Computed values

1. 4H-silicon carbide (space group No. 186), rhodium dopant on a silicon site, 4H polytype, charge 0, spin 1/2, on the hexagonal site of Si, about Cs symmetry, nucleus: Si with 4 C at 1.86 to 1.88 Å, 3.12 Å from the atom with the most spin: HSE06 (remark: the isotropic part lacks core polarization) weakest principal silicon-29 hyperfine coupling -16.4 MHz, ²⁹Si hyperfine parameter A2 (principal values ordered by magnitude) -17.2 MHz, ²⁹Si A-tensor eigenvalue of greatest magnitude -21.4 MHz
2. diamond cubic silicon, substitutional platinum atom paired with an interstitial lithium atom, charge 0, spin 1/2, about C1 symmetry, nucleus: Si with 4 Si at 2.35 to 2.36 Å, 3.86 Å from the atom with the most spin, mean of 2 alike: HSE06 (remark: the ground state is unsure; the isotropic part lacks core polarization) weakest principal silicon-29 hyperfine coupling -19.9 MHz, ²⁹Si hyperfine parameter A2 (principal values ordered by magnitude) -20.9 MHz, ²⁹Si A-tensor eigenvalue of greatest magnitude -31.4 MHz
3. low quartz (silicon dioxide), phosphorus dopant on a silicon site paired with a zirconium dopant on a silicon site, charge 0, spin 1/2, about C1 symmetry, nucleus: Si with 4 O at 1.61 to 1.63 Å, 3.02 Å from the atom with the most spin: HSE06 (remark: this charge is never the stable one; the isotropic part lacks core polarization) weakest principal silicon-29 hyperfine coupling -26.2 MHz, ²⁹Si hyperfine parameter A2 (principal values ordered by magnitude) -26.5 MHz, ²⁹Si A-tensor eigenvalue of greatest magnitude -35.0 MHz
4. beta-silicon nitride (space group No. 176), lead dopant on a silicon site, charge -1, spin 1/2, about Cs symmetry, nucleus: Si with 4 N at 1.70 to 1.73 Å, 5.89 Å from the atom with the most spin, mean of 2 alike: HSE06 (remark: this charge is never the stable one; the isotropic part lacks core polarization) weakest principal silicon-29 hyperfine coupling -8.98 MHz, ²⁹Si hyperfine parameter A2 (principal values ordered by magnitude) -9.04 MHz, ²⁹Si A-tensor eigenvalue of greatest magnitude -10.4 MHz